compound; symmetry; case; measured; functional; remark; result
cubic perovskite barium titanate; -; +2% biaxial strain parallel to (001); unstrained BaTiO3 (Pm-3m): band gap 3.41 eV (thermal gap from high-temperature equilibrium conductivity (above 600 C), conductivity minimum vs PO2); PBEsol+U; -; computed band gap 1.9 eV
tetragonal InGa2PSb2; I-4m2, no. 119; -; -; DFT-PBEsol; -; "lattice constant a 4.247 Å; lattice constant c 18.20 Å; density 5.349 g/cm³; mean distance to the nearest neighbour 2.566 Å"
BiSb; F-43m; -; -; MS2; -; formation energy 0.3 eV per atom
rhombohedral In2PCl; R-3m, no. 166; -; -; DFT-PBEsol; -; volume 24 Å³ per atom
orthorhombic ordered Mg0.5Zn0.5O; Pmc2_1, no. 26; -; -; DFT-r2SCAN; -; "lattice constant a 3.265 Å; lattice constant b 5.614 Å; lattice constant c 5.153 Å; density 4.279 g/cm³; mean distance to the nearest neighbour 1.965 Å; shortest distance from Mg to its first shell of neighbours 1.959 Å"
MnFeTe2; P-3m1; +0.5% uniaxial strain along [0001]; -; CHGNet 0.3.0 (machine-learned potential); -; "energy relative to the unstrained cell 0.114 meV/atom; uniaxial stress, positive in tension 0.403 GPa"
tetragonal KZnBi; P4/nmm, no. 129; -; -; SevenNet-0 (machine-learned potential); -; bulk modulus 19 GPa
monoclinic Ga2Al2N2AsP; P2, no. 3; (001) in-plane biaxial strain of +1.5%, no out-of-plane cell relaxation; -; DFT-r2SCAN; -; "energy relative to the unstrained cell 5.688 meV/atom; mean in-plane stress, positive in tension 3.761 GPa"
orthorhombic SrCa2Cu3O6; Cmmm, no. 65; -; -; DFT-PBEsol; -; density of states within about 0.4 eV of the Fermi level 0.201 states/eV per atom
rhombohedral ordered ZnS0.8Te0.2; R3m, no. 160; -; -; PBE+D3(BJ); doubtful: it includes the strain energy of another functional's geometry; formation energy -0.7 eV per atom
orthorhombic Rh2Co2Pb5; Fmmm, no. 69; -; -; DFT-PBE; -; volume 21 Å³ per atom
LaH3; Fm-3m; -1% uniaxial strain along [110]; unstrained LaH3 (Fm-3m): optical gap 1.87 eV; LDA (VWN); -; computed band gap 0.0 eV